Simulation summary

DFT-PBEsol predicts that Cd₃Cu (space group No. 25) (on the lattice of Ag3Cu) has an electron-phonon coupling parameter of 0.197 and an electron mean free path at 300 K of 30.50 nm.